compound & symmetry & case & functional & result \\
\hline
Cs4RbCa2As3 & I4/mmm & - & AM05 & volume per atom 38.4 Å3/atom \\
K2HgAs & P63/mmc & - & DFT (PBEsol) & N(E) within ~0.2 eV of E$_F$ 0.684 states/eV per atom \\
NiAs-type PtSn & P63/mmc & (10-10) surface, 14.3 Å film & WC & N(E) within ~0.2 eV of E$_F$ 0.441 states/eV per atom \\
ordered Ga$_{0.2}$Al$_{0.8}$P(11$\bar{2}$0) & R3m & 3.9 Å thick film & PBEsol+D3 & theoretical band gap 2.12 eV \\